## Mo1 N2 Ti1 in P-3m1, neutral Mo vacancy, 36-atom cell
LDA results
average outward breathing displacement of the defect's nearest neighbours: 0.066 Å
largest host-atom relaxation distance: 0.226 Å

## Sc3AlN4 in Cmmm, neutral N vacancy (next to 1 Al and 5 Sc), 32-atom cell
LDA results
average outward breathing displacement of the defect's nearest neighbours: 0.063 Å
largest host-atom relaxation distance: 0.125 Å

## Al5 As3 Ga1 P3 in P3m1, neutral P-on-Ga antisite, 48-atom cell
r²SCAN results
average outward breathing displacement of the defect's nearest neighbours: 0.022 Å
largest host-atom relaxation distance: 0.048 Å

## Al3 Cu2 Ir1 in Cmmm, neutral Ir vacancy, 24-atom cell
GGA-PBEsol results
average outward breathing displacement of the defect's nearest neighbours: -0.112 Å
largest host-atom relaxation distance: 0.157 Å

## As1 Bi3 Zr5 in P63/mcm, neutral As vacancy, 36-atom cell
GGA-PBE results
average outward breathing displacement of the defect's nearest neighbours: -0.150 Å
largest host-atom relaxation distance: 0.203 Å

## YNi5 in P6/mmm, neutral Y-on-Ni antisite (6-fold site), 36-atom cell
GGA-PBE results
average outward breathing displacement of the defect's nearest neighbours: 0.142 Å
largest host-atom relaxation distance: 0.221 Å

## spinel ZnGa2O4 in Fd-3m, neutral Ga-on-Zn antisite, 28-atom cell
r²SCAN results
average outward breathing displacement of the defect's nearest neighbours: -0.052 Å
largest host-atom relaxation distance: 0.053 Å

## AgNO2 (silver nitrite) in Imm2, neutral O vacancy, 32-atom cell
r2SCAN+D3(BJ) results
average outward breathing displacement of the defect's nearest neighbours: -0.366 Å
largest host-atom relaxation distance: 0.626 Å

## Zn3SSeTe in P3m1, neutral S-on-Se antisite, 24-atom cell
GGA-PBEsol results
average outward breathing displacement of the defect's nearest neighbours: -0.083 Å
largest host-atom relaxation distance: 0.113 Å

## delta-TiCu, neutral Ti vacancy, 32-atom cell
r²SCAN results
average outward breathing displacement of the defect's nearest neighbours: -0.051 Å
largest host-atom relaxation distance: 0.209 Å

## Al4PSbAs2 in I-4, neutral As vacancy (site 2 of 2), 32-atom cell
r²SCAN results
average outward breathing displacement of the defect's nearest neighbours: -0.184 Å
largest host-atom relaxation distance: 0.251 Å

## As4 Ga3 In1 in P-4m2, neutral Ga-on-As antisite (next to 2 Ga and 2 In), 32-atom cell
LDA results
average outward breathing displacement of the defect's nearest neighbours: -0.009 Å
largest host-atom relaxation distance: 0.076 Å

## K4HgP2 in R-3m, neutral Hg vacancy, 28-atom cell
GGA-PBE results
average outward breathing displacement of the defect's nearest neighbours: -0.033 Å
largest host-atom relaxation distance: 0.172 Å

## As2 Ga2 In1 Sb1 in P3m1, neutral Ga-on-In antisite, 24-atom cell
LDA results
average outward breathing displacement of the defect's nearest neighbours: -0.125 Å
largest host-atom relaxation distance: 0.143 Å

## C4 Hf3 Zr1 in Cmmm, neutral C vacancy (next to 4 Hf and 2 Zr), 32-atom cell
GGA-PBEsol results
average outward breathing displacement of the defect's nearest neighbours: 0.074 Å
largest host-atom relaxation distance: 0.096 Å

## Ga2 S1 Se1 in P-3m1, neutral Ga vacancy (site 4 of 4), 48-atom cell
PBE+D3(BJ) results
average outward breathing displacement of the defect's nearest neighbours: -0.649 Å
largest host-atom relaxation distance: 1.188 Å

## As1 In4 P3 in Amm2, neutral In-on-P antisite (site 2 of 2), 32-atom cell
GGA-PBEsol results
average outward breathing displacement of the defect's nearest neighbours: 0.173 Å
largest host-atom relaxation distance: 0.241 Å

## Al1 B1 N1 Sb1 in P3m1, neutral B vacancy, 36-atom cell
r²SCAN results
remark: doubtful: a label or description may not fit the structure that was computed
average outward breathing displacement of the defect's nearest neighbours: 0.258 Å

## alpha-tungsten disilicide, neutral Si vacancy, 27-atom cell
LDA results
average outward breathing displacement of the defect's nearest neighbours: -0.013 Å
largest host-atom relaxation distance: 0.138 Å

## Cd2 S1 Se1 in P-4m2, neutral S-on-Se antisite, 32-atom cell
GGA-PBE results
average outward breathing displacement of the defect's nearest neighbours: -0.086 Å
largest host-atom relaxation distance: 0.086 Å

## Ta2WMoS8 in Pmm2, neutral Ta vacancy (site 2 of 2), 24-atom cell
PBE+D3(BJ) results
average outward breathing displacement of the defect's nearest neighbours: 0.032 Å
largest host-atom relaxation distance: 0.082 Å

## HfZrS3Se in P3m1, neutral S vacancy (site 2 of 3), 24-atom cell
r2SCAN+D3(BJ) results
average outward breathing displacement of the defect's nearest neighbours: 0.080 Å
largest host-atom relaxation distance: 0.082 Å

## Al1 Ga1 N1 P1 in Pmm2, neutral Ga-on-P antisite, 32-atom cell
GGA-PBEsol results
average outward breathing displacement of the defect's nearest neighbours: 0.139 Å
largest host-atom relaxation distance: 0.337 Å

## TaWSSe3 in P3m1, neutral Se-on-S antisite, 24-atom cell
r2SCAN+D3(BJ) results
average outward breathing displacement of the defect's nearest neighbours: 0.030 Å
largest host-atom relaxation distance: 0.030 Å

## Cd1 Mg2 Te6 Zn3 in P3m1, neutral Zn vacancy (site 1 of 3), 36-atom cell
GGA-PBEsol results
average outward breathing displacement of the defect's nearest neighbours: -0.132 Å
largest host-atom relaxation distance: 0.342 Å

## Ge2BiSb3Te8 in Pm, neutral Sb vacancy (next to 3 Sb and 3 Te), 28-atom cell
GGA-PBEsol results
average outward breathing displacement of the defect's nearest neighbours: -0.135 Å
largest host-atom relaxation distance: 0.303 Å

## Al1 Ga1 N5 Sc3 in Cm, neutral Sc vacancy (site 2 of 3), 30-atom cell
r²SCAN results
average outward breathing displacement of the defect's nearest neighbours: 0.124 Å
largest host-atom relaxation distance: 0.165 Å

## Au4 In7 Sb1 in Amm2, neutral In vacancy (site 2 of 5), 24-atom cell
GGA-PBEsol results
average outward breathing displacement of the defect's nearest neighbours: -0.055 Å
largest host-atom relaxation distance: 0.139 Å

## Cu2CoSnS4 in I-42m, neutral Co-on-Cu antisite, 32-atom cell
GGA-PBEsol results
average outward breathing displacement of the defect's nearest neighbours: -0.095 Å
largest host-atom relaxation distance: 0.113 Å

## Cu4 Ga3 In1 O8 in P2/m, neutral Cu vacancy (site 1 of 2), 32-atom cell
r²SCAN results
average outward breathing displacement of the defect's nearest neighbours: 0.059 Å
largest host-atom relaxation distance: 0.085 Å

## GeSiO4 in Cmmm, neutral Si vacancy, 48-atom cell
GGA-PBEsol results
average outward breathing displacement of the defect's nearest neighbours: 0.133 Å
largest host-atom relaxation distance: 0.206 Å

## half-Heusler titanium cobalt antimonide, neutral Co vacancy, 24-atom cell
r²SCAN results
average outward breathing displacement of the defect's nearest neighbours: -0.036 Å
largest host-atom relaxation distance: 0.051 Å